With r²SCAN+rVV10, we obtain for the reaction [C4H7O2]* + MoO2Cl2 → Cl* + [C4H7O2]MoO2Cl* at a full inhibitor layer of butanoic acid (bound by nPrCOOH + OH* → C4H7O2* + H2O; 4.5 per nm²) on amorphous Al2O3 with 7.2 OH per nm² (1.11 nm² cell) (remark: not checked against measurements; in the adsorbed product the ligand only bridges to the surface; one patch of a glass that a learned potential made; the slab has a lower form) a reaction energy to the adsorbed products, relative to the separated reactants of 0.39 eV. With rev-vdW-DF2, we obtain for breakdown of CH3CH(CH3)NC(CH3)NC(CH)CH3 already adsorbed on Co/Si-terminated CoSi(100) into CH3CH(CH3)NC(CH3)N* and CH3CCH* (remark: not checked against measurements) a ΔE of reaction with adsorbates at infinite separation of 0.01 eV. Calculations on CH3CH(CH3)CH3(ads) → CH3CH(CH2)CH3(ads) + H(ads) on Al-terminated θ-phase CuAl2(001) with rev-vdW-DF2 (remark: not checked against measurements) yield a ΔE of reaction with adsorbates at infinite separation of 0.33 eV. With RPBE//r²SCAN+rVV10, we obtain for the reaction Ru(cymene)(chd) → Ru(cymene)* + chd* (Ru(cymene)(chd) = (1,3-cyclohexadiene)(p-cymene)ruthenium) on clean (0001) facet of Ru (1.01 nm² periodic slab model) (remark: not checked against measurements) an annealed-surface reaction energy, separated reactants to adsorbed products of -0.34 eV.